Calculated properties

Q: What does HSE06 give for SiO2 (space group Ama2)?
A: The d_max from O to its first coordination shell is 1.610 Å.